Computed values

Within RPBE//rev-vdW-DF2, an adlayer of MoCp on Si-terminated Mo5Si3(110) (slab cell with a surface area of 1.01 nm²) (remark: not checked against measurements; at best metastable in rev-vdW-DF2; a forced packing, past saturation; the program warned about an electronic state) is found to have an average formation energy per adsorbate at a coverage of 6.0 nm⁻², relative to bulk Mo and gas-phase CH₄ and H₂ of 8.18 eV.